r²SCAN run on ZnBi2O6 in Pnnm, on the lattice of NiBi2O6 finished: mean nearest-neighbor separation = 2.052 angstrom, average of the 6 shortest interatomic distances from the Zn site = 2.051 angstrom
r²SCAN run on ordered W₀.₇₅Mo₀.₂₅O₃ in I4mm, #107 (remark: doubtful: two programs disagree under PBEsol) finished: mean nearest-neighbor separation = 1.820 angstrom, minimum first-shell distance around Mo = 1.721 angstrom
r²SCAN run on niobium arsenide in I4₁md, #109, +2.25% [100]/[001] shear strain finished: mean nearest-neighbor separation = 2.616 angstrom, minimum first-shell distance around As = 2.607 angstrom, longest As bond length in the first coordination shell = 2.643 angstrom
HSE run on KLiCd₃O₄ in Cm, #8, lattice fixed to that of KLiZn₃O₄ finished: mean nearest-neighbor separation = 2.013 angstrom
r²SCAN run on HfTa₄C₃N in Cm, #8, +1% [100] uniaxial strain, lateral dimensions fixed finished: mean nearest-neighbor separation = 2.157 angstrom, minimum first-shell distance around Ta = 2.124 angstrom, longest Ta bond length in the first coordination shell = 2.280 angstrom
r²SCAN run on V2Pd3Pt3 in Pmmm, on the lattice of Nb2Pd3Pt3 finished: mean nearest-neighbor separation = 2.774 angstrom, average of the 12 shortest interatomic distances from the V site = 2.796 angstrom
r²SCAN run on Ba₃AlO₄F in I4/mcm, #140, lattice fixed to that of Sr₃AlO₄F finished: mean nearest-neighbor separation = 2.116 angstrom, average distance from the Ba site to the atoms in its nearest-neighbour shell = 2.689 angstrom
GGA-PBEsol run on HNiOF in R3m, #160, up-up-down-down spin configuration finished: mean nearest-neighbor separation = 1.392 angstrom